DFT results

r2SCAN gives antiperovskite ZnMn3N a largest site-resolved magnetic moment of 3.02 μ_B, a volume magnetization μ0M of 0.00 T, a magnitude of the spin polarisation P at the Fermi energy of 0.00 % and an energy by which FM order is favored over the best competing order of -23 meV per magnetic atom. Experiment gives it an ordered moment of 0.617 μB (cubic, for Mn, 4.2 K, Mn I site).
HSE06 gives SnCuF6 (#2) (remark: without scattering by spins) a κph(300 K) along a from HSE06 Boltzmann transport calculations of 3.11 W m⁻¹ K⁻¹, a κL along b at 300 K (BTE, HSE06) of 2.44 W m⁻¹ K⁻¹, a HSE06 lattice thermal conductivity κ_lat in the c direction at 300 K from the phonon Boltzmann equation of 3.88 W m⁻¹ K⁻¹, a mean lattice contribution to the thermal conductivity at 300 K with all elements monoisotopic (Boltzmann equation, HSE06) of 2.97 W m⁻¹ K⁻¹ and a κL along the highest-κL direction (BTE, HSE06, 300 K) of 3.88 W m⁻¹ K⁻¹.
r2SCAN predicts that K2PdAs2 (Cmcm) has a maximum directional lattice thermal conductivity at 300 K from the Boltzmann transport equation with r2SCAN of 1.00 W m⁻¹ K⁻¹.
r2SCAN predicts that In4HfC4 (#164) has a ΔHf of 0.56 eV/atom.